First-principles data

## N-decorated O vacancy near the interface of amorphous SiO2 on amorphous InGaZnO4 (interface model 2), 0.5 angstroms inside the SiO2 (amorphous) from interface 2
HSE06 results
remark: one site in one model; a metastable level; this method missed its lab check
Et − Ev (+2/+1), a-InGaZnO4: 1.95 eV
Et − Ev (+1/0), a-InGaZnO4: 1.68 eV

## 0.25 ML O(hcp)/Ru(0001)-(2×2), surface Ru atom (bonded to H and 9 Ru, and to C of the adsorbate; 1.2 Å below the adsorbate-free surface's top heavy atom) beside intact adsorbed CH3, coverage = 0.99/nm2
r²SCAN+rVV10 results
interatomic distance between bonded Ru and H atoms: 2.00 angstrom
minimum Ru–Ru bond length: 2.58 angstrom
longest Ru–Ru bond: 2.72 angstrom
Ru–C bond length to the adsorbate: 2.33 angstrom

## dissociation of adsorbed cyclo[CH(O)CH2CH2CHCHCH2CH2CH] into cyclo[CCH2CH2CH(O)CHCH2CH2CH]* and H* on Rh(211)
r²SCAN+rVV10//rev-vdW-DF2 results
remark: the same calculation in rev-vdW-DF2 missed its lab check; the slab's lower magnetic state isn't used
intrinsic activation energy of the surface step, from the adsorbed reactant: 0.45 eV

## non-crystalline In–Ga–Zn oxide with [In]:[Ga]:[Zn] = 3:2:1, In atom (bonded to 5 O at 2.10 to 2.19 Å), undefected host, quenched structure no. 2
LAK on r²SCAN geometries results
remark: such values missed their lab check, which had only other elements; a learned potential made the glass
¹¹⁵In C_Q: -177 MHz